r2SCAN+rVV10 predicts that Ag_1 on Cu(110) has a shortest adatom–Cu bond length at the global-minimum site of 2.56 Å, a perpendicular height over the clean surface's highest atom, in the most favorable site of 1.38 Å, an atoms-in-molecules (AIM) charge at the lowest-energy site of -0.06 e and an unsigned Hirshfeld spin moment of the adatom in its ground-state adsorption site of 0.00 μ_B.